First-principles data

Formula & Space group & Theory & Remark & Energy of formation [eV/atom] \\
\hline
monoclinic ordered InZr$_{0.5}$Ti$_{0.5}$F$_{5}$ & Cm & r2SCAN meta-GGA & doubtful: it includes the strain energy of another functional's geometry & -3.24 \\
cubic NaBa$_{2}$RuO$_{6}$ & Fm$\bar{3}$m & r²SCAN+rVV10 & doubtful: it includes the strain energy of another functional's geometry & -2.10 \\
tetragonal YCo$_{2}$Si$_{2}$ & I4/mmm & PET-OMat-S (machine-learned potential) & - & -0.83 \\
Cu2ZnSnSeTe3 & Cm & HSE06 hybrid DFT & doubtful: it includes the strain energy of another functional's geometry & -0.38 \\
spinel Mg$_{2}$GeO$_{4}$ & - & RPA@r²SCAN & - & -2.65 \\
orthorhombic Ti$_{3}$W & Cmcm & TM & doubtful: it includes the strain energy of another functional's geometry & 0.06 \\
tetragonal Ti$_{4}$RhAg & P4/mmm & GGA-PBEsol & - & -0.34 \\
monoclinic ordered Mg$_{0.5}$Zn$_{0.25}$Cd$_{0.25}$Te$_{0.125}$S$_{0.125}$Se$_{0.75}$ & Cm & MS1 & doubtful: it includes the strain energy of another functional's geometry & -0.96 \\
rhombohedral Ta$_{2}$NbWC$_{3}$ & R3m & r²SCAN+SOC & doubtful: it includes the strain energy of another functional's geometry & -0.50 \\
tetragonal Hg$_{2}$Mo$_{2}$Ni$_{3}$Ir & I4mm & PET-OMat-S (machine-learned potential) & - & 0.11 \\
Ca$_{3}$PCl$_{3}$ perovskite & - & GGA-PBEsol & - & -2.06 \\
Ga3Al2P2Sb3 & Cm & OFR2 & doubtful: it includes the strain energy of another functional's geometry & -0.31 \\
tetragonal Ga$_{4}$Fe$_{4}$N & I4/mmm & GGA-PBEsol & - & 0.09 \\
orthorhombic Pd$_{3}$Se & Cmcm & HSE06 hybrid DFT & doubtful: it includes the strain energy of another functional's geometry & -0.35 \\
rhombohedral SrCa$_{2}$LaNi$_{8}$ & R3m & GGA-PBEsol & - & -0.17 \\
orthorhombic NiPt$_{2}$Ag$_{5}$ & Cmmm & HSE06 hybrid DFT & - & -0.02 \\
Y2Ag2TeS3 & Cm & GGA-PBEsol & - & -1.25 \\
hexagonal Ti$_{3}$Pd$_{3}$Ge$_{2}$Si & P$\bar{6}$2m & GGA-PBEsol & - & -0.81 \\
monoclinic ordered Ba$_{0.5}$Sr$_{1.5}$Zn & C2/m & PET-OMat-S (machine-learned potential) & - & -0.13 \\
orthorhombic Zr$_{2}$ZnN & Cmcm & HSE06 hybrid DFT & - & -1.11 \\
AuCu3-type YTl$_{3}$ & Pm$\bar{3}$m & r2SCAN meta-GGA & - & -0.31 \\
monoclinic Cu$_{2}$Ag$_{4}$Au$_{2}$Al & Cm & SG4 & doubtful: it includes the strain energy of another functional's geometry & -0.06 \\
MnS6F2 & C2/m & SOGGA & not the ground state; doubtful: it includes the strain energy of another functional's geometry & -0.58 \\
tetragonal Hf$_{5}$RuRh$_{4}$ & P4/mmm & DFT-LDA & doubtful: it includes the strain energy of another functional's geometry & -0.84 \\
monoclinic ordered GaSe$_{0.75}$S$_{0.25}$ & Cm & DFT-LDA & - & -0.61 \\
rhombohedral Ti$_{5}$Ga$_{2}$N$_{3}$ & R$\bar{3}$m & DFT-LDA & doubtful: it includes the strain energy of another functional's geometry & -1.60 \\
tetragonal MgTaN$_{2}$ & I4$_{1}$/amd & r²SCAN+SOC & - & -1.29 \\
tetragonal AuCu$_{4}$ & I4/m & r2SCAN meta-GGA & - & -0.02 \\
trigonal CoAuIn & P3m1 & vdW-DF-cx & doubtful: it includes the strain energy of another functional's geometry & 0.16 \\
tetragonal CaAg$_{2}$Ga$_{2}$ & P4/nmm & r2SCAN meta-GGA & doubtful: it includes the strain energy of another functional's geometry & -0.29 \\
Y2LuScO6 & P21/c & SevenNet-l3i5+D3(BJ) (machine-learned potential) & - & -3.64 \\
orthorhombic Ba$_{2}$In & Pnma & GGA-PBEsol & - & -0.33 \\